{"compound": "monoclinic Hf4GeAs7", "space_group": "Pm, no. 6", "method": "r2SCAN", "field gradient Vzz (Ge) [×10²¹ V/m²]": -20.4, "field gradient's asymmetry (Ge)": 0.02, "quadrupole coupling size (Ge) [MHz]": 96.6, "highest NQR line (Ge) [MHz]": 16.1}
{"compound": "orthorhombic Fe3Zn", "space_group": "Cmmm, no. 65", "method": "r2SCAN", "states at the Fermi level [per eV per atom]": 0.36}
{"compound": "monoclinic Rb2Cu2ScS4", "space_group": "C2/m, no. 12", "method": "r2SCAN", "states at the Fermi level [per eV per atom]": 0.33}
{"compound": "TlTiSnCl6", "space_group": "C2/c", "method": "r2SCAN+U+rVV10", "volume [Å³/atom]": 29.0}
{"compound": "trigonal SrZn2Sb2", "space_group": "P-3m1, no. 164", "method": "r2SCAN+rVV10", "permittivity at 633 nm (ε1)": 21, "permittivity at 633 nm (ε2)": 6.8}
{"compound": "orthorhombic Ba2PtGa3", "space_group": "Pmm2, no. 25", "method": "r2SCAN", "bulk modulus [GPa]": 48}
{"compound": "monoclinic Rb2NpBr4F2", "space_group": "C2/m, no. 12", "method": "r2SCAN+U", "calculated band gap [eV]": 1.98}
{"compound": "cubic Co2As", "space_group": "Fm-3m, no. 225", "method": "r2SCAN", "reflectance (450 nm) [%]": 45, "reflectance (550 nm) [%]": 51, "reflectance (633 nm) [%]": 54, "reflectance (650 nm) [%]": 56}
{"compound": "monoclinic Ba2Ca(PO4)2", "space_group": "C2/m, no. 12", "method": "r2SCAN", "remark": "elastically unstable", "elastic constant (C44) [GPa]": -8.2, "elastic constant (C55) [GPa]": 25.3, "elastic constant (C66) [GPa]": 19.0, "elastic constant (C15) [GPa]": 2.0, "elastic constant (C25) [GPa]": 1.1, "elastic constant (C35) [GPa]": -12.2}
{"compound": "Sc3Cu4Si4", "space_group": "Immm", "method": "r2SCAN", "electrons per atom (filled shells, Sc 3d)": 2.0, "band centre from the Fermi level (filled shells, Sc 3d) [eV]": -2.29, "electrons per atom (filled shells, Cu 3d)": 9.7, "band centre from the Fermi level (filled shells, Cu 3d) [eV]": -3.84, "electrons per atom (filled shells, Si 3p)": 3.4, "band centre from the Fermi level (filled shells, Si 3p) [eV]": -3.36}
{"compound": "orthorhombic BaB2Se4", "space_group": "Cccm, no. 66", "method": "r2SCAN+rVV10", "energy above hull [meV/atom]": 16, "cohesive energy [eV/atom]": 4.51, "density [g/cm³]": 4.63}
{"compound": "Ba3CuRu2O9", "space_group": "C2/m", "method": "r2SCAN", "energy above hull [meV/atom]": 15, "cohesive energy [eV/atom]": 5.20, "density [g/cm³]": 6.95}
{"compound": "InAlW2O8", "space_group": "P-3m1", "method": "HSE06", "calculated least direct gap [eV]": 4.92, "calculated band gap with spin-orbit coupling [eV]": 4.82}
{"compound": "monoclinic Ni2TiS3", "space_group": "P21/m, no. 11", "method": "HSE06", "sizes of the largest moments within atomic spheres (Ni) [μB]": 0.95}
{"compound": "monoclinic TlIF4", "space_group": "C2/c, no. 15", "method": "r2SCAN", "volume [Å³/atom]": 22.0}
{"compound": "W2MoNiB3", "space_group": "Cmcm", "method": "r2SCAN", "mean Bader charge (W) [e]": 0.88, "mean Bader charge (Mo) [e]": 0.83, "mean Bader charge (Ni) [e]": -0.28, "mean Bader charge (B) [e]": -0.77}
{"compound": "trigonal Mg7Mn5O12", "space_group": "P3m1, no. 156", "method": "r2SCAN+U", "gap slope with pressure [meV/GPa]": 24.4, "calculated gap slope with log volume [eV]": -3.98, "calculated least direct gap slope with log volume [eV]": -3.98, "log moment slope with log volume": 0.10, "hydrostatic bulk modulus [GPa]": 163}
{"compound": "Ba2Au4Ga3Sn", "space_group": "P-4m2", "method": "r2SCAN", "unscreened plasma energy of free electrons [eV]": 4.32, "least unscreened plasma energy over polarisations [eV]": 2.99, "lowest plasmon [eV]": 10.88, "plasmonic quality −ε1/ε2 at 633 nm": 0.54, "sunlight absorbed by an opaque piece [%]": 36, "daylight through a 10 nm film [%]": 26}
{"compound": "orthorhombic Fe2OF3", "space_group": "Amm2, no. 38", "method": "r2SCAN+U", "hole mass (along a) [m_e]": 2.6}
{"compound": "SrAg7Al5", "space_group": "Imm2", "method": "r2SCAN", "bulk modulus [GPa]": 88}
{"compound": "ThP4O12", "space_group": "P-1", "method": "r2SCAN", "elastic constant (C24) [GPa]": -4.9, "elastic constant (C25) [GPa]": -0.8, "elastic constant (C26) [GPa]": 0.4, "elastic constant (C34) [GPa]": 0.1, "elastic constant (C35) [GPa]": -4.9, "elastic constant (C36) [GPa]": 0.7}
{"compound": "monoclinic Hf2Ti4Au3C3", "space_group": "C2/c, no. 15", "method": "r2SCAN", "states at the Fermi level per eV per atom of its element (Hf 5d)": 0.67, "states at the Fermi level per eV per atom of its element (Ti 3d)": 0.94, "states at the Fermi level per eV per atom of its element (Au 5d)": 0.15, "states at the Fermi level per eV per atom of its element (C 2p)": 0.095}
{"compound": "trigonal PbErInCl6", "space_group": "P-31c, no. 163", "method": "r2SCAN+rVV10", "mean Bader basin volume (Pb) [Å³]": 24.6, "mean Bader basin volume (Er) [Å³]": 14.3, "mean Bader basin volume (In) [Å³]": 31.6, "mean Bader basin volume (Cl) [Å³]": 34.7}
{"compound": "tetragonal Mg2RhZn6", "space_group": "P42/mnm, no. 136", "method": "r2SCAN", "wavelength (dip in reflectance) [nm]": 400, "reflectance (dip in reflectance) [%]": 58}